Simulation summary

When SnF2Cl2 (P2/c) (P = 4.5 GPa) is calculated with r²SCAN+D3(BJ) (remark: without LO-TO splitting), the highest phonon wavenumber at q = 0 (without LO–TO splitting) is 504 1/cm.